DFT results

(010)-oriented CsThS$_{2}$F surface [P2$_{1}$/m, No. 11], slab thickness = 10.4 Å by HSEsol => calculated smallest direct gap 2.853 eV